Relaxed structures from a DFT study of Be on Ga's site next to a vacancy of Ga in GaN (P63mc)

They can include metastable forms and reference structures, such as a clean host or a free molecule. Learned potentials proposed many of the starting structures, and made any amorphous part.

A periodic cell (BeGa148N150, charge -1, net moment 3 μB), relaxed in HSE06:
299
Lattice="15.9242 0 0 -7.9621 13.7908 0 0 0 15.534" pbc="T T T"
Ga 0.005 1.841 -0.001
Ga 12.742 1.849 -0.001
Ga -1.591 4.604 -0.001
Ga 4.775 4.598 -0.001
Be -1.603 10.049 0.019
Ga 1.498 10.078 0.015
Ga -3.176 12.844 0
Ga 3.208 12.908 0.014
Ga 6.377 12.874 -0.001
N -1.596 10.092 1.837
N -4.779 10.113 1.949
N -3.193 12.873 1.948
N 0.002 1.839 1.954
N 3.187 1.837 1.953
N 6.361 1.849 1.955
N 12.742 1.841 1.955
N 9.565 1.85 1.957
N -1.591 4.594 1.953
N 1.592 4.596 1.953
N 4.772 4.602 1.954
N 7.961 4.599 1.952
N 11.152 4.602 1.954
N -3.185 7.349 1.951
N -0.001 7.351 1.953
N 3.183 7.353 1.953
N 6.367 7.356 1.953
N 9.553 7.355 1.952
N 1.588 10.105 1.957
N 4.773 10.114 1.953
N 7.961 10.113 1.952
N -6.374 12.873 1.953
N 3.196 12.879 1.957
N 6.373 12.873 1.954
N 0 12.873 2.185
Ga -3.158 9.204 2.54
Ga -1.628 11.883 2.518
Ga 1.595 0.919 2.586
Ga 4.783 0.915 2.584
Ga 11.146 0.929 2.593
Ga 14.334 0.922 2.588
Ga 7.961 0.965 2.574
Ga 0.001 3.679 2.588
Ga 3.184 3.676 2.586
Ga 6.366 3.683 2.583
Ga 9.559 3.686 2.583
Ga 12.74 3.681 2.588
Ga -1.594 6.437 2.581
Ga 1.585 6.439 2.583
Ga 4.774 6.437 2.587
Ga 7.962 6.437 2.584
Ga 11.151 6.442 2.583
Ga -0.041 9.205 2.55
Ga 3.179 9.189 2.584
Ga 6.368 9.195 2.584
Ga 9.561 9.195 2.58
Ga -4.781 11.948 2.579
Ga 1.63 11.929 2.582
Ga 4.785 11.951 2.589
Ga 7.964 11.951 2.587
N 1.592 0.919 4.542
N 4.777 0.919 4.54
N 7.962 0.93 4.542
N 11.149 0.921 4.547
N 14.333 0.919 4.543
N 0 3.677 4.543
N 3.184 3.677 4.542
N 6.368 3.681 4.541
N 9.555 3.682 4.542
N 12.74 3.678 4.543
N -1.593 6.433 4.538
N 1.592 6.434 4.54
N 4.776 6.437 4.543
N 7.961 6.437 4.541
N 11.145 6.437 4.54
N -3.183 9.194 4.518
N -0.005 9.194 4.524
N 3.185 9.192 4.539
N 6.369 9.194 4.541
N 9.553 9.193 4.538
N -1.597 11.941 4.511
N 1.603 11.948 4.542
N -4.78 11.952 4.535
N 4.779 11.952 4.543
N 7.962 11.951 4.542
Ga -0.006 12.869 5.149
Ga 0.001 1.839 5.178
Ga 3.186 1.837 5.176
Ga 6.367 1.841 5.175
Ga 9.555 1.843 5.177
Ga 12.741 1.841 5.178
Ga -1.592 4.599 5.177
Ga 1.592 4.598 5.177
Ga 4.776 4.597 5.177
Ga 7.962 4.598 5.176
Ga 11.147 4.601 5.177
Ga -3.184 7.361 5.163
Ga -0.003 7.358 5.164
Ga 3.183 7.354 5.176
Ga 6.369 7.355 5.177
Ga 9.555 7.356 5.175
Ga -4.772 10.11 5.161
Ga -1.595 10.11 5.161
Ga 1.585 10.106 5.167
Ga 4.775 10.112 5.176
Ga 7.963 10.112 5.175
Ga -6.367 12.87 5.175
Ga -3.181 12.866 5.16
Ga 3.187 12.872 5.18
Ga 6.372 12.871 5.178
N 0 1.838 7.132
N 3.185 1.838 7.13
N 6.369 1.839 7.129
N 9.554 1.839 7.13
N 12.74 1.839 7.131
N -1.592 4.597 7.131
N 1.593 4.596 7.131
N 4.777 4.597 7.132
N 7.961 4.597 7.131
N 11.146 4.597 7.131
N -3.185 7.354 7.121
N -0.001 7.353 7.121
N 3.183 7.354 7.131
N 6.369 7.355 7.132
N 9.554 7.355 7.13
N -4.778 10.112 7.119
N -1.594 10.112 7.118
N 1.591 10.112 7.123
N 4.776 10.112 7.13
N 7.961 10.112 7.131
N -6.369 12.87 7.13
N -3.185 12.869 7.118
N -0.002 12.87 7.112
N 3.184 12.871 7.133
N 6.37 12.871 7.131
Ga 1.594 0.918 7.767
Ga 4.778 0.915 7.764
Ga 7.961 0.914 7.762
Ga 11.146 0.921 7.766
Ga 14.332 0.919 7.768
Ga 0 3.678 7.768
Ga 3.185 3.676 7.768
Ga 6.37 3.676 7.768
Ga 9.554 3.678 7.769
Ga 12.739 3.679 7.768
Ga -1.594 6.439 7.764
Ga 1.589 6.437 7.767
Ga 4.776 6.435 7.768
Ga 7.962 6.435 7.768
Ga 11.149 6.437 7.766
Ga -3.187 9.193 7.757
Ga -0.003 9.191 7.755
Ga 3.181 9.194 7.766
Ga 6.369 9.193 7.768
Ga 9.557 9.194 7.766
Ga -4.774 11.948 7.762
Ga -1.592 11.95 7.755
Ga 1.586 11.95 7.761
Ga 4.777 11.95 7.766
Ga 7.963 11.951 7.767
N 1.593 0.918 9.72
N 4.777 0.915 9.716
N 7.961 0.913 9.715
N 11.147 0.921 9.715
N 14.332 0.919 9.72
N 0 3.677 9.72
N 3.184 3.676 9.721
N 6.37 3.675 9.72
N 9.553 3.676 9.72
N 12.739 3.678 9.72
N -1.594 6.438 9.719
N 1.589 6.436 9.72
N 4.775 6.435 9.721
N 7.961 6.434 9.721
N 11.148 6.436 9.719
N -3.189 9.191 9.705
N -0.002 9.189 9.703
N 3.181 9.194 9.719
N 6.368 9.193 9.722
N 9.556 9.194 9.72
N -4.776 11.948 9.716
N -1.594 11.949 9.706
N 1.586 11.95 9.718
N 4.778 11.95 9.718
N 7.962 11.95 9.72
Ga -1.594 10.107 10.344
Ga 3.183 12.872 10.347
Ga 0.001 1.838 10.357
Ga 3.189 1.835 10.359
Ga 6.371 1.833 10.362
Ga 9.55 1.834 10.361
Ga 12.738 1.839 10.357
Ga -1.593 4.6 10.356
Ga 1.592 4.598 10.359
Ga 4.778 4.594 10.36
Ga 7.961 4.593 10.362
Ga 11.145 4.597 10.36
Ga -3.185 7.361 10.363
Ga -0.003 7.361 10.364
Ga 3.181 7.355 10.359
Ga 6.369 7.353 10.359
Ga 9.555 7.354 10.358
Ga -4.77 10.109 10.364
Ga 1.581 10.106 10.356
Ga 4.772 10.112 10.359
Ga 7.963 10.111 10.358
Ga -6.366 12.868 10.355
Ga -3.181 12.865 10.359
Ga -0.011 12.868 10.363
Ga 6.369 12.87 10.357
N 0.001 1.838 12.309
N 3.188 1.835 12.311
N 6.369 1.831 12.305
N 9.553 1.832 12.305
N 12.741 1.839 12.309
N -1.592 4.597 12.307
N 1.593 4.598 12.311
N 4.778 4.595 12.311
N 7.961 4.593 12.312
N 11.146 4.598 12.31
N -3.184 7.362 12.313
N -0.004 7.363 12.315
N 3.181 7.356 12.311
N 6.368 7.355 12.311
N 9.553 7.354 12.31
N -4.768 10.108 12.315
N -1.594 10.102 12.271
N 1.574 10.104 12.305
N 4.769 10.112 12.313
N 7.962 10.111 12.311
N -6.369 12.87 12.306
N -3.178 12.863 12.307
N -0.016 12.861 12.321
N 3.185 12.875 12.295
N 6.368 12.871 12.309
Ga 1.596 0.917 12.946
Ga 4.786 0.908 12.948
Ga 11.142 0.922 12.944
Ga 14.332 0.92 12.946
Ga 0 3.679 12.945
Ga 3.186 3.675 12.947
Ga 12.738 3.68 12.945
Ga -1.595 6.439 12.947
Ga 1.584 6.442 12.95
Ga 4.773 6.435 12.946
Ga 7.963 6.432 12.948
Ga 11.152 6.441 12.949
Ga 6.366 9.194 12.948
Ga -4.772 11.949 12.948
Ga 1.578 11.955 12.909
Ga 4.771 11.954 12.944
Ga 7.963 11.951 12.944
Ga 7.96 0.903 13.004
Ga 6.37 3.664 12.955
Ga 9.554 3.668 12.954
Ga -3.158 9.206 12.992
Ga -0.034 9.206 12.994
Ga 3.166 9.198 12.95
Ga 9.563 9.194 12.95
Ga -1.588 11.915 12.97
N 1.787 11.842 14.824
N 1.593 0.919 14.899
N 4.783 0.898 14.901
N 11.157 0.932 14.897
N 14.335 0.922 14.9
N 7.97 0.997 14.889
N 0 3.678 14.898
N 3.181 3.675 14.9
N 6.357 3.684 14.904
N 9.57 3.694 14.904
N 12.744 3.682 14.898
N -1.595 6.429 14.896
N 1.577 6.445 14.902
N 4.769 6.442 14.899
N 7.961 6.439 14.9
N 11.159 6.452 14.9
N -3.105 9.232 14.931
N -0.11 9.232 14.936
N 3.156 9.2 14.904
N 6.363 9.198 14.901
N 9.568 9.199 14.901
N -1.815 11.655 14.871
N -4.794 11.952 14.896
N 4.786 11.957 14.898
N 7.961 11.951 14.896
Ga 3.196 1.829 15.531
Ga 6.397 1.806 15.528
Ga 9.532 1.822 15.528
Ga 1.588 4.604 15.532
Ga 7.962 4.589 15.527
Ga 11.153 4.612 15.532
Ga -3.164 7.396 15.527
Ga -0.03 7.394 15.528
Ga 3.172 7.357 15.532
Ga 6.367 7.356 15.532
Ga 9.561 7.359 15.53
Ga -4.723 10.108 15.524
Ga 4.758 10.115 15.531
Ga 7.97 10.111 15.531
Ga -6.369 12.869 15.532

A periodic cell (BeGa148N150, charge -2, net moment 2 μB), relaxed in HSE06:
299
Lattice="15.9242 0 0 -7.9621 13.7908 0 0 0 15.534" pbc="T T T"
Be -0.012 1.779 0.029
Ga 3.087 1.81 0.03
Ga 6.347 1.843 0.001
Ga 9.562 1.838 0
Ga -1.571 4.571 0.013
Ga 4.792 4.636 0.028
Ga 7.966 4.599 0.003
Ga 11.152 4.594 0.002
Ga -3.167 7.344 -0.001
Ga 6.365 7.363 0.001
Ga 9.559 7.357 0.002
Ga -4.781 10.121 0.001
Ga -1.595 10.117 0.002
Ga 4.783 10.13 0.001
Ga 7.963 10.12 0.002
Ga -6.4 12.915 -0.001
Ga -3.199 12.878 0.003
Ga -0.003 12.873 0
Ga 6.391 12.915 -0.001
N -0.005 1.817 1.838
N 3.182 1.828 1.964
N 6.366 1.838 1.956
N 9.553 1.838 1.955
N 12.737 1.838 1.952
N -1.596 4.594 1.953
N 4.787 4.6 1.962
N 7.964 4.596 1.957
N 11.145 4.596 1.956
N -3.182 7.352 1.954
N -0.003 7.359 1.951
N 3.19 7.36 1.953
N 6.371 7.356 1.956
N 9.556 7.354 1.956
N -4.777 10.112 1.956
N -1.595 10.116 1.957
N 1.591 10.115 1.951
N 4.78 10.117 1.957
N 7.963 10.11 1.956
N -6.371 12.865 1.956
N -3.186 12.87 1.957
N -0.002 12.872 1.955
N 3.183 12.871 1.954
N 6.368 12.866 1.955
N 1.598 4.578 2.077
Ga 1.551 0.94 2.55
Ga 14.367 0.939 2.542
Ga 0.043 3.646 2.497
Ga 1.591 6.38 2.535
Ga 4.765 0.922 2.587
Ga 7.959 0.92 2.586
Ga 11.155 0.921 2.582
Ga 3.149 3.69 2.565
Ga 6.365 3.678 2.591
Ga 9.557 3.677 2.589
Ga 12.751 3.675 2.58
Ga -1.575 6.425 2.579
Ga 4.764 6.438 2.588
Ga 7.961 6.436 2.588
Ga 11.153 6.433 2.586
Ga -3.183 9.19 2.585
Ga 0.003 9.181 2.578
Ga 3.183 9.185 2.579
Ga 6.367 9.195 2.587
Ga 9.555 9.194 2.588
Ga 1.593 11.948 2.583
Ga -4.784 11.957 2.585
Ga -1.595 11.951 2.588
Ga 4.781 11.956 2.584
Ga 7.96 11.955 2.583
N 1.587 0.917 4.527
N 4.78 0.913 4.544
N 7.962 0.919 4.543
N 11.144 0.918 4.54
N 14.331 0.915 4.522
N -0.02 3.656 4.527
N 6.376 3.676 4.546
N 9.555 3.676 4.545
N 12.733 3.676 4.538
N -1.594 6.434 4.54
N 4.78 6.435 4.546
N 7.964 6.435 4.544
N 11.146 6.435 4.543
N 1.592 6.453 4.543
N -3.186 9.192 4.543
N -0.003 9.198 4.54
N 3.187 9.198 4.54
N 6.371 9.194 4.544
N 9.554 9.192 4.545
N -4.777 11.949 4.542
N 7.961 11.947 4.541
N -1.593 11.952 4.545
N 1.591 11.953 4.541
N 4.775 11.952 4.542
N 3.209 3.663 4.555
Ga 1.585 4.59 5.104
Ga -0.005 1.841 5.161
Ga 3.179 1.837 5.165
Ga 6.366 1.837 5.176
Ga 9.556 1.837 5.176
Ga 12.746 1.836 5.161
Ga -1.582 4.585 5.157
Ga 4.773 4.592 5.176
Ga 7.963 4.596 5.178
Ga 11.151 4.594 5.175
Ga -3.179 7.35 5.173
Ga 0.007 7.35 5.165
Ga 3.175 7.352 5.167
Ga 6.367 7.354 5.175
Ga 9.556 7.354 5.177
Ga -4.777 10.113 5.177
Ga -1.591 10.111 5.174
Ga 1.592 10.11 5.17
Ga 4.775 10.114 5.173
Ga 7.961 10.114 5.177
Ga -6.373 12.878 5.164
Ga -3.187 12.87 5.176
Ga 0 12.87 5.176
Ga 3.185 12.871 5.174
Ga 6.369 12.877 5.164
N -0.003 1.832 7.124
N 3.184 1.832 7.127
N 6.369 1.837 7.132
N 9.554 1.837 7.133
N 12.737 1.837 7.122
N -1.597 4.596 7.121
N 1.591 4.594 7.099
N 4.781 4.597 7.135
N 7.963 4.596 7.133
N 11.146 4.596 7.132
N -3.187 7.355 7.129
N -0.004 7.357 7.127
N 3.187 7.357 7.128
N 6.373 7.356 7.13
N 9.555 7.354 7.133
N -4.778 10.112 7.133
N -1.594 10.114 7.13
N 1.591 10.114 7.127
N 4.778 10.114 7.13
N 7.962 10.113 7.133
N -6.371 12.867 7.123
N -3.186 12.869 7.133
N -0.001 12.871 7.133
N 3.184 12.871 7.131
N 6.368 12.869 7.123
Ga 0.004 3.678 7.743
Ga 3.174 3.678 7.749
Ga 1.591 6.425 7.746
Ga 1.589 0.917 7.756
Ga 4.772 0.92 7.766
Ga 7.961 0.919 7.769
Ga 11.15 0.92 7.767
Ga 14.331 0.919 7.758
Ga 6.368 3.677 7.766
Ga 9.556 3.677 7.768
Ga 12.744 3.675 7.762
Ga -1.592 6.431 7.759
Ga 4.776 6.437 7.76
Ga 7.961 6.436 7.768
Ga 11.149 6.434 7.767
Ga -3.184 9.192 7.767
Ga 0 9.19 7.763
Ga 3.183 9.192 7.763
Ga 6.368 9.194 7.766
Ga 9.554 9.194 7.768
Ga 1.592 11.95 7.768
Ga -4.781 11.953 7.767
Ga -1.594 11.951 7.768
Ga 4.779 11.953 7.766
Ga 7.961 11.955 7.765
N 1.591 0.914 9.705
N 4.774 0.919 9.72
N 7.96 0.92 9.724
N 11.148 0.92 9.722
N 14.327 0.917 9.708
N -0.002 3.676 9.7
N 3.179 3.677 9.712
N 6.371 3.675 9.719
N 9.554 3.677 9.722
N 12.739 3.673 9.718
N -1.596 6.432 9.711
N 1.591 6.432 9.705
N 4.78 6.438 9.71
N 7.962 6.436 9.721
N 11.147 6.435 9.721
N -3.186 9.193 9.721
N -0.001 9.196 9.714
N 3.184 9.197 9.714
N 6.369 9.195 9.72
N 9.554 9.194 9.722
N -4.781 11.953 9.722
N -1.595 11.952 9.722
N 1.591 11.952 9.722
N 4.778 11.954 9.72
N 7.961 11.954 9.72
Ga -0.001 1.837 10.343
Ga 4.773 4.599 10.343
Ga 3.181 7.353 10.35
Ga 3.172 1.836 10.354
Ga 6.364 1.838 10.362
Ga 9.556 1.837 10.361
Ga 12.747 1.836 10.367
Ga -1.587 4.592 10.355
Ga 1.581 4.597 10.356
Ga 7.961 4.596 10.359
Ga 11.151 4.594 10.358
Ga -3.18 7.351 10.359
Ga 0 7.351 10.35
Ga 6.367 7.356 10.358
Ga 9.555 7.354 10.359
Ga -4.777 10.115 10.36
Ga -1.591 10.111 10.36
Ga 1.591 10.109 10.361
Ga 4.774 10.114 10.36
Ga 7.96 10.117 10.358
Ga -6.373 12.879 10.367
Ga -3.189 12.873 10.361
Ga -0.001 12.87 10.361
Ga 3.185 12.871 10.36
Ga 6.369 12.878 10.365
N -0.001 1.831 12.27
N 3.166 1.833 12.302
N 6.361 1.84 12.315
N 9.554 1.837 12.313
N 12.749 1.836 12.317
N -1.585 4.59 12.303
N 1.576 4.595 12.312
N 4.777 4.603 12.29
N 7.961 4.597 12.311
N 11.148 4.596 12.309
N -3.184 7.353 12.311
N -0.011 7.356 12.285
N 3.193 7.357 12.285
N 6.372 7.357 12.309
N 9.556 7.355 12.311
N -4.778 10.116 12.312
N -1.594 10.115 12.31
N 1.591 10.111 12.311
N 4.777 10.118 12.309
N 7.963 10.114 12.309
N -6.374 12.881 12.317
N -3.19 12.875 12.312
N -0.002 12.872 12.313
N 3.184 12.872 12.311
N 6.371 12.881 12.314
Ga 3.166 3.688 12.904
Ga 6.359 3.683 12.948
Ga 9.556 3.678 12.948
Ga -1.58 6.426 12.948
Ga 4.768 6.44 12.944
Ga 7.961 6.437 12.949
Ga 11.151 6.434 12.949
Ga -3.183 9.192 12.949
Ga 6.367 9.197 12.948
Ga 9.554 9.196 12.948
Ga -1.598 11.953 12.95
Ga 1.559 0.936 12.997
Ga 4.755 0.927 12.955
Ga 7.957 0.921 12.952
Ga 11.157 0.922 12.954
Ga 14.361 0.935 12.996
Ga 0.009 3.649 12.969
Ga 12.749 3.677 12.952
Ga 1.59 6.443 12.991
Ga 0 9.18 12.958
Ga 3.184 9.183 12.958
Ga 1.593 11.948 12.951
Ga -4.786 11.96 12.954
Ga 4.783 11.958 12.953
Ga 7.96 11.957 12.951
N 3.394 3.556 14.813
N 1.598 6.563 14.842
N 4.747 0.926 14.906
N 7.954 0.926 14.904
N 11.16 0.926 14.904
N 1.484 0.958 14.936
N 14.409 0.956 14.932
N -0.229 3.373 14.864
N 6.376 3.684 14.901
N 9.553 3.679 14.899
N 12.726 3.679 14.898
N -1.585 6.415 14.897
N 4.785 6.448 14.894
N 7.965 6.439 14.902
N 11.148 6.436 14.901
N -3.19 9.193 14.901
N -0.021 9.213 14.902
N 3.207 9.221 14.902
N 6.375 9.2 14.899
N 9.554 9.194 14.9
N 7.96 11.946 14.898
N -4.793 11.962 14.904
N -1.604 11.963 14.901
N 1.592 11.958 14.901
N 4.792 11.972 14.902
Ga 12.796 1.836 15.529
Ga 0.043 7.32 15.523
Ga 3.145 7.334 15.524
Ga 1.592 10.101 15.524
Ga 3.192 12.876 15.532

A periodic cell (BeGa148N150, charge -3, net moment 1 μB), relaxed in HSE06:
299
Lattice="15.9242 0 0 -7.9621 13.7908 0 0 0 15.534" pbc="T T T"
Be 0.001 1.78 0.022
Ga 9.561 1.839 -0.001
Ga -1.563 4.574 0.014
Ga 7.964 4.595 0.002
Ga 11.155 4.593 0.003
Ga -3.168 7.345 0.001
Ga 9.556 7.355 0.002
Ga -4.783 10.122 0.002
Ga -1.597 10.121 0.004
Ga 4.784 10.127 0.001
Ga 7.962 10.119 0.002
Ga -3.197 12.879 0.002
Ga -0.005 12.874 -0.001
N -0.007 1.82 1.838
N 3.182 1.83 1.954
N 6.367 1.838 1.952
N 9.554 1.838 1.956
N 12.737 1.839 1.954
N -1.601 4.598 1.955
N 4.786 4.6 1.952
N 7.968 4.598 1.96
N 11.145 4.597 1.958
N -3.184 7.354 1.957
N -0.01 7.368 1.956
N 3.188 7.363 1.953
N 6.371 7.356 1.957
N 9.556 7.355 1.958
N -4.779 10.112 1.958
N -1.598 10.119 1.961
N 1.591 10.117 1.953
N 4.781 10.119 1.959
N 7.963 10.11 1.958
N -6.372 12.865 1.955
N -3.186 12.867 1.96
N -0.002 12.872 1.956
N 3.184 12.872 1.955
N 6.369 12.867 1.956
N 1.58 4.593 2.144
Ga 1.56 0.948 2.534
Ga 14.37 0.941 2.541
Ga 0.036 3.647 2.505
Ga 3.145 3.695 2.535
Ga 1.587 6.394 2.542
Ga 4.757 0.929 2.573
Ga 7.954 0.924 2.581
Ga 11.155 0.922 2.582
Ga 6.356 3.682 2.577
Ga 9.555 3.678 2.588
Ga 12.75 3.676 2.581
Ga -1.575 6.427 2.582
Ga 4.762 6.428 2.575
Ga 7.958 6.435 2.586
Ga 11.151 6.434 2.587
Ga -3.184 9.192 2.587
Ga 0 9.187 2.581
Ga 3.184 9.183 2.577
Ga 6.367 9.192 2.585
Ga 9.554 9.195 2.589
Ga 1.592 11.95 2.583
Ga -4.784 11.959 2.583
Ga -1.598 11.955 2.589
Ga 4.783 11.957 2.584
Ga 7.963 11.957 2.581
N 1.585 0.917 4.522
N 4.78 0.913 4.538
N 7.962 0.919 4.542
N 11.144 0.919 4.542
N 14.329 0.914 4.523
N -0.031 3.652 4.536
N 3.21 3.663 4.549
N 6.377 3.677 4.54
N 9.554 3.677 4.546
N 12.73 3.677 4.541
N -1.595 6.435 4.544
N 4.779 6.437 4.542
N 7.963 6.436 4.544
N 11.145 6.436 4.546
N -3.188 9.193 4.546
N -0.005 9.202 4.544
N 3.187 9.202 4.541
N 6.37 9.195 4.544
N 9.554 9.193 4.546
N -4.778 11.949 4.543
N 7.96 11.948 4.541
N -1.593 11.953 4.547
N 1.591 11.955 4.543
N 4.775 11.953 4.543
N 1.59 6.467 4.553
Ga 1.585 4.591 5.078
Ga -0.004 1.84 5.161
Ga 3.178 1.842 5.155
Ga 6.363 1.839 5.169
Ga 9.554 1.837 5.176
Ga 12.747 1.836 5.162
Ga -1.585 4.586 5.162
Ga 4.77 4.591 5.167
Ga 7.959 4.595 5.174
Ga 11.149 4.594 5.177
Ga -3.18 7.351 5.175
Ga 0.005 7.355 5.171
Ga 3.177 7.354 5.168
Ga 6.364 7.353 5.172
Ga 9.554 7.354 5.178
Ga -4.778 10.115 5.178
Ga -1.593 10.114 5.176
Ga 1.592 10.112 5.171
Ga 4.775 10.114 5.173
Ga 7.96 10.115 5.177
Ga -6.373 12.882 5.161
Ga -3.188 12.875 5.173
Ga -0.001 12.873 5.176
Ga 3.184 12.872 5.175
Ga 6.369 12.878 5.164
N -0.003 1.831 7.124
N 3.183 1.832 7.12
N 6.369 1.837 7.128
N 9.553 1.838 7.133
N 12.737 1.837 7.123
N -1.599 4.597 7.126
N 1.589 4.596 7.087
N 4.781 4.598 7.128
N 7.963 4.597 7.131
N 11.145 4.596 7.134
N -3.189 7.356 7.131
N -0.007 7.359 7.131
N 3.188 7.36 7.129
N 6.373 7.357 7.128
N 9.554 7.355 7.134
N -4.779 10.113 7.134
N -1.595 10.115 7.133
N 1.591 10.116 7.129
N 4.777 10.115 7.131
N 7.962 10.113 7.133
N -6.371 12.867 7.121
N -3.187 12.87 7.131
N -0.001 12.872 7.133
N 3.183 12.872 7.133
N 6.368 12.87 7.124
Ga 0.008 3.68 7.741
Ga 3.172 3.68 7.742
Ga 1.591 6.422 7.744
Ga 1.591 0.919 7.755
Ga 4.77 0.923 7.764
Ga 7.958 0.921 7.77
Ga 11.149 0.921 7.769
Ga 14.332 0.92 7.761
Ga 6.365 3.677 7.765
Ga 9.553 3.677 7.77
Ga 12.744 3.675 7.766
Ga -1.592 6.431 7.763
Ga 4.775 6.435 7.76
Ga 7.959 6.435 7.768
Ga 11.148 6.435 7.769
Ga -3.185 9.193 7.77
Ga 0 9.192 7.766
Ga 3.183 9.192 7.766
Ga 6.368 9.193 7.768
Ga 9.553 9.194 7.77
Ga -4.782 11.955 7.767
Ga -1.596 11.953 7.77
Ga 1.591 11.951 7.77
Ga 4.779 11.953 7.768
Ga 7.962 11.956 7.766
N 1.59 0.914 9.7
N 4.775 0.92 9.715
N 7.959 0.92 9.724
N 11.148 0.92 9.723
N 14.327 0.917 9.709
N 0.001 3.676 9.696
N 3.18 3.676 9.7
N 6.371 3.675 9.714
N 9.554 3.677 9.723
N 12.74 3.674 9.72
N -1.597 6.432 9.713
N 1.592 6.432 9.701
N 4.78 6.438 9.706
N 7.962 6.435 9.721
N 11.147 6.435 9.722
N -3.186 9.193 9.723
N -0.001 9.197 9.716
N 3.184 9.198 9.715
N 6.369 9.195 9.72
N 9.554 9.194 9.723
N -4.781 11.953 9.721
N -1.595 11.953 9.722
N 1.591 11.953 9.724
N 4.778 11.953 9.722
N 7.961 11.954 9.72
Ga 0.002 1.839 10.344
Ga 3.172 1.841 10.362
Ga 6.36 1.841 10.366
Ga 9.554 1.838 10.364
Ga 12.747 1.836 10.37
Ga -1.581 4.591 10.359
Ga 1.59 4.594 10.366
Ga 4.768 4.596 10.351
Ga 7.956 4.594 10.363
Ga 11.151 4.594 10.361
Ga 0.003 7.349 10.353
Ga 3.181 7.349 10.353
Ga -3.18 7.351 10.363
Ga 6.364 7.353 10.361
Ga 9.554 7.353 10.362
Ga -4.777 10.117 10.363
Ga -1.59 10.112 10.364
Ga 1.592 10.109 10.365
Ga 4.774 10.113 10.364
Ga 7.959 10.117 10.361
Ga -6.372 12.883 10.369
Ga -3.189 12.878 10.364
Ga -0.003 12.872 10.364
Ga 3.185 12.871 10.363
Ga 6.371 12.879 10.368
N 0 1.831 12.269
N 3.163 1.826 12.292
N 6.36 1.84 12.314
N 9.555 1.837 12.315
N 12.749 1.835 12.318
N -1.582 4.589 12.305
N 1.584 4.593 12.305
N 4.781 4.606 12.281
N 7.962 4.596 12.311
N 11.15 4.595 12.311
N -3.184 7.352 12.313
N -0.011 7.356 12.285
N 3.193 7.356 12.284
N 6.373 7.358 12.309
N 9.556 7.354 12.312
N -4.778 10.115 12.313
N -1.594 10.115 12.311
N 1.591 10.111 12.313
N 4.777 10.117 12.311
N 7.962 10.114 12.31
N -6.375 12.877 12.316
N -3.189 12.874 12.311
N -0.002 12.872 12.314
N 3.184 12.872 12.313
N 6.371 12.88 12.316
Ga -1.576 6.425 12.949
Ga 4.766 6.429 12.948
Ga 9.554 9.195 12.95
Ga 1.568 0.942 13.001
Ga 4.747 0.935 12.969
Ga 7.952 0.924 12.955
Ga 11.157 0.922 12.957
Ga 14.366 0.937 12.997
Ga 0.029 3.652 12.973
Ga 3.179 3.679 12.998
Ga 6.348 3.685 12.962
Ga 9.554 3.679 12.952
Ga 12.754 3.678 12.955
Ga 1.592 6.428 12.998
Ga 7.958 6.434 12.951
Ga 11.151 6.433 12.952
Ga -3.182 9.193 12.952
Ga 0.001 9.176 12.962
Ga 3.183 9.176 12.963
Ga 6.367 9.193 12.951
Ga 1.592 11.947 12.954
Ga -4.785 11.963 12.955
Ga -1.6 11.954 12.953
Ga 4.784 11.957 12.956
Ga 7.963 11.958 12.955
N 3.322 3.592 14.835
N 1.583 6.606 14.838
N 4.761 0.895 14.909
N 7.959 0.924 14.905
N 11.163 0.926 14.906
N 1.488 0.959 14.936
N 14.409 0.953 14.932
N -0.233 3.371 14.862
N 6.401 3.687 14.904
N 9.564 3.68 14.902
N 12.731 3.68 14.9
N -1.588 6.418 14.899
N 4.785 6.441 14.893
N 7.968 6.44 14.903
N 11.148 6.437 14.903
N -3.191 9.192 14.904
N -0.027 9.225 14.905
N 3.21 9.224 14.906
N 6.376 9.196 14.902
N 9.554 9.193 14.901
N 7.963 11.945 14.901
N -4.793 11.956 14.905
N -1.6 11.957 14.903
N 1.594 11.958 14.904
N 4.794 11.972 14.904
Ga 6.334 1.849 15.523
Ga 12.799 1.837 15.529
Ga 3.101 1.892 15.521
Ga 4.721 4.579 15.519
Ga 0.037 7.334 15.526
Ga 3.146 7.32 15.52
Ga 6.356 7.349 15.532
Ga 1.593 10.098 15.524
Ga -6.391 12.927 15.53
Ga 3.193 12.876 15.532
Ga 6.395 12.915 15.532
